transition-state theory on optB88-vdW//r²SCAN+rVV10 gives HfCl4 adsorbed on a full inhibitor layer of butanethiol (bound by BuSH → C4H9S* + H*; 4.4 per nm²) on bare NiSi(010), in the setting Pnma, whose b is the shortest axis (1.13 nm² cell) (remark: not checked against measurements; the slab has a lower form; with estimated vibrations) an Arrhenius activation energy of molecular desorption at 250 °C of 0.69 eV, a log10 k_des (k_des in s⁻¹) for desorption of the intact molecule at 150 °C of 8.3, a log10 k_des (k_des in s⁻¹) for desorption of the intact molecule at 250 °C of 9.9 and a log10 k_des (k_des in s⁻¹) for desorption of the intact molecule at 350 °C of 10.9. transition-state theory on ωB97M-V//r²SCAN+rVV10 gives butanethiol adsorbed on NH2-terminated α-cristobalite SiO2(101) (4.9 NH2/nm²) (1.63 nm² supercell) (remark: not checked against measurements; the slab has a lower form; the surface is metastable, as it has a lower form) an Arrhenius activation energy of molecular desorption at 250 °C of 0.57 eV, a log10 k_des (k_des in s⁻¹) for desorption of the intact molecule at 150 °C of 10.2, a log10 k_des (k_des in s⁻¹) for desorption of the intact molecule at 250 °C of 11.5, a log10 k_des (k_des in s⁻¹) for desorption of the intact molecule at 350 °C of 12.4 and a log10 k_des (k_des in s⁻¹) for desorption of the intact molecule at 450 °C of 13.0. transition-state theory on rev-vdW-DF2//r²SCAN+rVV10 gives MoCl5 adsorbed on a full inhibitor layer of butylamine (bound by BuNH2 → C4H10N* + ½ H2; 6.1 per nm²), less one molecule per cell, on bare tungsten(110) (1.48 nm² supercell) (remark: not checked against measurements; it binds more strongly between the inhibitors; the adsorbed precursor is ionized, so this holds only at about one per cell; with estimated vibrations) an Arrhenius activation energy of molecular desorption at 400 °C of 1.33 eV, a log10 k_des (k_des in s⁻¹) for desorption of the intact molecule at 250 °C of 4.0, a log10 k_des (k_des in s⁻¹) for desorption of the intact molecule at 400 °C of 6.9 and a log10 k_des (k_des in s⁻¹) for desorption of the intact molecule at 550 °C of 8.7. transition-state theory on optB88-vdW//r²SCAN+rVV10 predicts that trichloro(cyclopentadienyl)hafnium adsorbed on a full inhibitor layer of acetylacetone (enol) (bound by Hacac → C5H7O2* + ½ H2; 2.5 per nm²) on bare ruthenium(0001) (1.57 nm² supercell) (remark: not checked against measurements; with estimated vibrations) has an Arrhenius activation energy of molecular desorption at 250 °C of 0.75 eV, a log10 k_des (k_des in s⁻¹) for desorption of the intact molecule at 150 °C of 8.8, a log10 k_des (k_des in s⁻¹) for desorption of the intact molecule at 250 °C of 10.6 and a log10 k_des (k_des in s⁻¹) for desorption of the intact molecule at 350 °C of 11.7.